[HSE] CsCaSbBr₆ in P312: computed bandgap energy = 3.9 eV
[r²SCAN] SrBi₂ZrO₆ in R3, at 8 gigapascals: average volume per atom = 14 Å^3/atom
[r²SCAN] YScO4 in Cm, +2% biaxial strain in the (010) plane, other dimensions held: total (electronic + ionic) dielectric constant = 14
[GGA-PBEsol] Mg₆LaSc in P4/mmm: average volume per atom = 24 Å^3/atom
[MACE-MPA-0 (machine-learned potential)] LaY₂In in P4/mmm: ΔEf = -0.3 eV per atom
[r²SCAN] Ni5SnSb in P4/mmm, on the lattice of Pt5SnSb: electrical resistivity at 300 K = 43 μΩ·cm
[LDA] Zr2CO in R-3m, +1% uniaxial strain along [0001], other dimensions held: density of states within about 0.2 eV of the Fermi energy = 0.303 states/eV per atom, ⟨vF⟩ = 6.430 10⁵ m/s
[GGA-PBEsol] BaSrTlTaO₆ in F4̄3m (remark: doubtful): directionally averaged hole effective mass (harmonic mean) = 0.613 m_e
[LDA] Mg₃Zr₂ in R3̄m (remark: without LO-TO splitting): ω_max(Γ) = 255 1/cm
[r2SCAN+D3(BJ)] Cu₄ZrS₄ in I4̄2m, (110) plane strained biaxially by -1.6%: strain-induced change in total energy = 4.607 meV/atom, mean biaxial stress (tension positive) = -2.622 GPa
[r²SCAN] KRb₃Sr₄Bi₄ in I4mm: average volume per atom = 48 Å^3/atom
[GGA-PBEsol] CuSiP₂ in I4̄2d, constrained to the CuGeP₂ lattice: lowest ω_opt(Γ) (< 0 if imaginary) = 105.7 1/cm
[PET-MAD-S 1.6 (machine-learned potential)] La2AgIn3 in P3m1, at 4.5 GPa: average volume per atom = 25 Å^3/atom
[GGA-PBEsol] BN (boron nitride) in F4̄3m, (111) plane strained biaxially by +0.5%: strain-induced change in total energy = 0.914 meV/atom, mean biaxial stress (tension positive) = 5.187 GPa
[GGA-PBEsol] Al₆P₂As₃Sb in P4̄m2 (remark: doubtful): CBM effective mass = 0.35 m_e
[r2SCAN+rVV10] FrBiBr₆ in R3̄: computed bandgap energy = 0.3 eV